DFT results

MACE-MPA-0 (machine-learned potential) run on ScGaCO [P63mc] finished: shear modulus (Hill average) = 86.02 GPa, Young's modulus (Hill average) = 220.4 GPa, elastic constant C11 = 322.1 GPa, elastic constant C12 = 126.2 GPa, elastic constant C13 = 92.73 GPa, elastic constant C33 = 258.4 GPa
r2SCAN run on Mn5Ru [Cmmm] (remark: doubtful: it relaxed to a cell whose proportions differ from the given one's by over 8%; without LO-TO splitting) finished: top optical phonon = 269 cm-1
HSE06 run on Ti3Zn2Ga [P4/mmm] finished: volume = 15.4 Å³/atom
HSE06 run on As2BaGeO8 [C2/m] (remark: without LO-TO splitting) finished: top optical phonon = 962 cm-1
r2SCAN run on zirconium orthogermanate [Cmmm], -1.5% biaxial strain in the (010) plane finished: energy relative to the unstrained cell = 11.70 meV/atom, mean in-plane stress, positive in tension = -11.09 GPa
r2SCAN run on NNbO2Sr [P4mm] finished: energy of formation = -2.58 eV/atom
r2SCAN run on BaCa2Cs2Se4 [C2/m] finished: mean electron mass = 0.32 m_e
PET-OMat-S (machine-learned potential) run on CoF6Sr [R-3m] (remark: without LO-TO splitting) finished: top optical phonon = 582 cm-1
r2SCAN run on O6SeSr3 [R-3] finished: energy of formation = -2.29 eV/atom
rMGGAC run on S [C2221], -0.75% biaxial strain in the (001) plane finished: calculated smallest direct gap = 2.469 eV
PBEsol+D3 run on ordered Cs1.5Na1.5P [R-3m] finished: calculated band gap = 0.37 eV
r2SCAN run on monoclinic aluminum orthoniobate (remark: without LO-TO splitting) finished: top optical phonon = 935 cm-1